| Formula | Space group | Case | Method | Electron effective mass [electron masses] |
|---|---|---|---|---|
| anti-La2O3-type Mg₃N₂ | - | +1.5% biaxial strain in the (11-20) plane | TM | 0.17 |
| monoclinic Li₄Sr₄As₃P | #6 | at 3 GPa | HSE | 0.47 |
| tetragonal Mg₂SnTe₄ | #121 | - | GGA-PBEsol | 0.48 |
| Hg2Pb3S4Se | I-4m2 | - | GGA-PBEsol | 1.00 |